Simulation summary

r2SCAN+rVV10 predicts that an F atom (bonded to Si; 1.6 Å above the adsorbate-free surface's top heavy atom) of intact adsorbed SiF4 on Si(100)-(2×1), with one NH2 and one H on each dimer, and every NH2 on the same side of the row (coverage 0.85 per nm²) has a fluorine–silicon bond length of 1.61 angstrom.